Simulation summary

formula; symmetry; system; method; remark; result
CoSi2; Fm-3m; Os migration by the vacancy mechanism, on Co's site, paired with a vacancy of Co; DFT-r2SCAN; "not checked against measurements; an upper bound; activation energies built on it missed their lab check"; "migration barrier in all three dimensions 2.29 eV; energy of the highest solute–vacancy exchange transition state above the lowest-energy solute–vacancy pair 1.70 eV"
rhodium aluminide (RhAl); Pm-3m, no. 221; vacancy-mediated calcium diffusion, Rh-site substitutional–vacancy pair, vacancy also on the Rh site; RPBE on r2SCAN geometries; "not checked against measurements; an upper bound; activation energies built on it missed their lab check"; "migration barrier in all three dimensions 3.22 eV; energy of the highest solute–vacancy exchange transition state above the lowest-energy solute–vacancy pair 1.73 eV"
diffusion of the interstitial N along the Σ7 (321)[-111] symmetric tilt grain boundary in CsCl-type NiAl; -; -; DFT-r2SCAN; not checked against measurements; "diffusion barrier along [-111] 0.72 eV; diffusion barrier along [1-45] 1.68 eV; lowest-direction migration energy relative to bulk 0.18 eV; migration barrier in the easiest direction minus the bulk's, plus the segregation energy -0.97 eV"
zirconium monocarbide (ZrC); Fm-3m, no. 225; tantalum hopping between interstitial positions; optB86b-vdW on r2SCAN geometries; not checked against measurements; "migration barrier in all three dimensions 1.61 eV; formation energy of the highest transition state for Ta migration, referenced to bulk Ta 10.15 eV"